First-principles data

[r²SCAN] NbW4Si10 [I4/mmm]: elastic constant (C11) = 394 GPa, elastic constant (C12) = 142 GPa, elastic constant (C13) = 101 GPa, elastic constant (C33) = 543 GPa, elastic constant (C44) = 217 GPa, elastic constant (C66) = 211 GPa
[r²SCAN] CrMnRuSn [F-43m], 99Ru Mössbauer spectrum: isomer shift against Ru metal (Ru) = -0.52 mm/s, quadrupole coupling (Ru) = 0.00 mm/s
[r²SCAN] Ti5CuGa4 [P4/mmm]: mean Bader basin volume (Ti) = 11.8 Å³, mean Bader basin volume (Cu) = 17.3 Å³, mean Bader basin volume (Ga) = 19.0 Å³
[r2SCAN+rVV10] OsLa6I10 [P-1]: elastic constant (C44) = 10.1 GPa, elastic constant (C55) = 9.2 GPa, elastic constant (C66) = 8.5 GPa, elastic constant (C14) = 1.6 GPa, elastic constant (C15) = 1.7 GPa, elastic constant (C16) = -1.2 GPa
[r²SCAN] InZnF5 [C2/c]: electrons per atom (filled shells, Zn 3d) = 9.9, band centre from the valence band top (filled shells, Zn 3d) = -2.76 eV, electrons per atom (filled shells, In 5s) = 0.4, band centre from the valence band top (filled shells, In 5s) = -5.14 eV, electrons per atom (filled shells, In 5p) = 0.5, band centre from the valence band top (filled shells, In 5p) = -3.26 eV
[HSE] Ac3Tc2O10 [C2/m]: calculated band gap = 1.00 eV
[r²SCAN] Y4Sc5 [Fmmm]: log moment slope with log volume = 0.84, hydrostatic bulk modulus = 44.6 GPa
[r²SCAN] Sn7Ir3Ca [R-3c]: electrons per atom (filled shells, Ir 5d) = 8.2, band centre from the Fermi level (filled shells, Ir 5d) = -2.64 eV, electrons per atom (filled shells, Sn 5s) = 1.4, band centre from the Fermi level (filled shells, Sn 5s) = -7.44 eV, electrons per atom (filled shells, Sn 5p) = 2.6, band centre from the Fermi level (filled shells, Sn 5p) = -3.70 eV
[r²SCAN] Co2Ca4SrN4 [P4/ncc]: electron density of states mass = 2.2 m_e, effective density of conduction states at 300 K = 8.2e+19 per cm³, distance to the next conduction band of its spin = 0.00 eV, hole density of states mass = 20 m_e, effective density of valence states at 300 K = 2.2e+21 per cm³, distance to the next valence band of its spin = 0.00 eV
[r²SCAN] Fe7Cr [I4/mmm]: volume = 11.8 Å³ per atom
[r²SCAN] CsEu(CO3)2 [C2/c]: electron mass (at 2° from a) = 3.3 m_e, electron mass (along b) = 3.7 m_e, electron mass (at 2° from the normal to the ab plane) = 26 m_e
[r2SCAN+rVV10] Bi2FeCe4 [I4/mmm]: permittivity at 633 nm (ε1) = 12, permittivity at 633 nm (ε2) = 15
[r²SCAN] NiFe [C2/m]: log moment slope with log volume = 0.50, hydrostatic bulk modulus = 190 GPa
[r2SCAN shifted to the HSE06 gap] TmDy2Li3Se6 [C2/m]: refractive index at long wavelengths = 2.46, electronic permittivity = 6.07, refractive index at 589 nm = 2.63, birefringence at long wavelengths = 0.110, birefringence at 589 nm = 0.150, onset of direct absorption at 1 per μm = 3.56 eV
[r²SCAN] Sn3Pd4Mg2 [C2/m]: permittivity at 633 nm (ε1) = -4.9, permittivity at 633 nm (ε2) = 15
[r²SCAN] GaNiS2 [P-4m2]: formation energy = -0.62 eV per atom